First-principles data

[PBE] tetragonal Fe2As (P4/nmm), (100) surface, 3.7 Å film: work function Φ = 4.5 eV